Calculated properties

Q: What does r²SCAN give for Sr₃Bi₂Se₆ [R3̄m, rhombohedral]?
A: The mass density is 5.70 g/cm³, the E_compound − E_competing phases is 28 meV atom⁻¹ and the cohesive energy is 3.75 eV per atom.

Q: What does HSE06, as a correction to r2SCAN+rVV10 give for the Cu₂Ga₂Te₃Se (111̄) surface [C2, monoclinic]?
A: The ionization potential from the HSE06 hybrid functional is 5.25 eV and the EA (HSE06) is 3.91 eV.

Q: What does r²SCAN give for NaCuSe₂ [Pnnm, orthorhombic]?
A: The cell volume per atom is 22.5 Å3/atom.

Q: What does r2SCANh give for CaMg₁₂Zn₂₃O₃₆ [Cm, monoclinic]?
A: The ΔEf is -2.09 eV per atom.